- the aqueous cleavage of the Si-N bond of Si(OH)-NH at a corner of the cage Si4(NH)6, whose other corners bear H (a cluster model of silicon nitride) by acid hydrolysis with H3O⁺, 3 further explicit waters, etchant at 1 mol/L, associative path: PBE0-D3(BJ)/SMD//B3LYP-D4 (remark: this method missed its lab check; the change with temperature is unreliable; ωB97M-V's Si-N barriers are far below those from measured etch rates) log10 of the Eyring rate per bond in s⁻¹ (80 °C, 1 mol/L of etchant) 9.2, log10 of the Eyring rate per bond in s⁻¹ (160 °C, 1 mol/L of etchant) 9.7
- gas-phase protolysis IrCp(CO)2 + HCOOH → Ir(HCOO)(CO)2 + CpH: CCSD(T)//ωB97X-D3(BJ) (remark: the same calculation in ωB97M-V missed its lab check on transition metals' reaction enthalpies) reaction enthalpy at 298 K 69.7 kJ/mol
- HN(CH3)2(ads) → CH3NHCH2(ads) + H(ads) on the Rh(111) surface: RPBE//rev-vdW-DF2 (remark: not checked against measurements) reaction energy (each species adsorbed separately) 0.02 eV
- Y2Ru3Ge5 (Ibam), r2SCAN structure, axes c < a < b: PBEsol + Boltzmann transport with a constant mean free path (remark: not checked against measurements) transverse orbital magnetoresistance Δρ/ρ (averaged over three axes, with field times mean free path at 100 T nm) 7.1 %, transverse orbital magnetoresistance Δρ/ρ (averaged over three axes, with field times mean free path at 1000 T nm) 160 %, longitudinal orbital magnetoresistance Δρ/ρ (averaged over three axes, with field times mean free path at 100 T nm) 3.2 %, longitudinal orbital magnetoresistance Δρ/ρ (averaged over three axes, with field times mean free path at 1000 T nm) 29 %
- gas-phase dissociation InH2(NEtMe) → InH2 + NEtMe: r2SCAN-D4//ωB97X-D3(BJ) (remark: not checked against measurements) bond dissociation energy at 0 K 2.44 eV
- 2H-filled V_O in a-InGaZnO4 (cooled at 3 K/ps), mean over sites: DD-PBE0 (remark: a learned potential made the glass; not checked against measurements) transition level below conduction band (+2/0) -0.11 eV, transition level below conduction band (+2/0, after any downhill hop at each charge) -0.05 eV
- Zn-Si co-doped h-BN-like AlN (8.33% Zn, 8.33% Si of cation sites), constrained to be planar, clamped to the wurtzite phase's (0001) plane at -2% biaxial strain, one quasi-random Al40Zn4Si4N48 cell: HSE06 on r2SCAN+rVV10 geometries (remark: not checked against measurements) highest filled level relative to the wurtzite film's (aligned at the anions) 0.84 eV, lowest empty level relative to the wurtzite film's (aligned at the anions) 0.48 eV
- pristine TiN(100), reaction MoCl5 → MoCl4* + Cl* at a full inhibitor layer of acetylacetone (enol) (bound by Hacac → C5H7O2* + ½ H2; 3.4 per nm²), less one molecule per cell,, 1.78 nm² cell: r2SCAN+rVV10 (remark: not checked against measurements) reaction energy (from the separated reactants to the adsorbed products) -5.31 eV
- carborundum (P63mc), gallium on the silicon sublattice at the Si core of a basal 90° Shockley partial, 4H polytype, Burgers vector 1/3⟨1-100⟩, line along ⟨11-20⟩, glide plane (0001), core structure: glide set, with the double-period reconstruction, one defect per 12.3 Å of line: r2SCAN (remark: this method missed its lab check in Si) binding energy to the dislocation (positive if they attract, charge -1) 0.54 eV, binding energy to the dislocation (positive if they attract, charge 0) 1.37 eV
- Ag-substituted NbSi2(10-12) (Si-terminated, one Si → Ag, site depth 1.9 Å): RPBE on rescaled rev-vdW-DF2 geometries (remark: the same calculation in rev-vdW-DF2 missed its lab check on pure metals) substitution energy (Ag taken from solid Ag, Si returned to solid Si) 2.54 eV, segregation energy (from the like site 4.1 Å deep, negative if this site is favored) 0.05 eV
- decomposition of adsorbed SiH3N(C(CH3)(NCH(CH3)2))(CH(CH3)2) to adsorbed N,N'-diisopropylacetamidinate and adsorbed SiH3 on the silicon-terminated (111) surface of CoSi2, iPr-amd: N,N'-diisopropylacetamidinate: r2SCAN+rVV10//rev-vdW-DF2 (remark: the same calculation in rev-vdW-DF2 missed its lab check) activation barrier from the adsorbed reactant 0.82 eV, energy of the transition state relative to the gas-phase reactant -0.30 eV
- clean α-Al2O3(0001) surface, ordered monolayer of the thiol C12H10S (R-SH → RS* + H*, R = biphenyl-4-yl, H* on a surface anion), 2.56 molecules per nm², 1 per cell: rev-vdW-DF2 (remark: not checked against measurements) reaction energy per molecule (from the uncoated surface and the gas, negative if favourable) -1.88 eV, reaction energy per area (from the uncoated surface and the gas, negative if favourable) -4.8 eV/nm²
- the gas-phase ligand exchange Al(C2H5)3 + AlH3 → AlH(C2H5)2 + AlH2(C2H5): transition-state theory with Eckart tunneling on PBE0-D3(BJ)//ωB97X-D3(BJ) (remark: not checked against measurements; in ωB97M-V at 300 °C it's limited by collisions, so only an upper bound; overstated, as the saddle lies below the reactants; the pair may be trapped as a complex) log10 of the rate constant in cm³ molecule⁻¹ s⁻¹ (100 °C, high-pressure limit) -9.4, log10 of the rate constant in cm³ molecule⁻¹ s⁻¹ (200 °C, high-pressure limit) -9.3, log10 of the rate constant in cm³ molecule⁻¹ s⁻¹ (300 °C, high-pressure limit) -9.3, log10 of the rate constant in cm³ molecule⁻¹ s⁻¹ (400 °C, high-pressure limit) -9.3
- on-top (AbA AbA) configuration of parallel double-layer WS2, sites lettered from the bottom, anions in capitals: LDA (remark: not checked against measurements) energy relative to AbA BcB stacking 63.58 meV per unit cell, interlayer spacing between the facing atomic planes 3.674 Å
- 2-atom W cluster on the clean buckled-dimer Si(100)-p(2×2) surface, unreacted with the surface: r2SCAN+rVV10 (remark: this method missed its lab check; may include a change of the surface itself; an atom lies within the surface; rests on an intact structure that is metastable against reacting with the surface) energy of the heaped or upright form less the flat-lying form 1.53 eV
- cyclo[CH(SiCl3)CHCHCHCH]* → cyclo[CH(SiCl2)CHCHCHCH]* + Cl* on Ru/Si-terminated CsCl-type RuSi(110): harmonic transition-state theory on rev-vdW-DF2 (remark: this method missed its lab check on barriers; DFT didn't follow the whole path) log10 of the forward rate constant in s⁻¹ (200 °C) -2.1, log10 of the forward rate constant in s⁻¹ (300 °C) 0.6, log10 of the forward rate constant in s⁻¹ (400 °C) 2.4, log10 of the backward rate constant in s⁻¹ (300 °C, per site at unit coverages) -6.4, log10 of the reaction probability per collision from the gas (300 °C) -6.4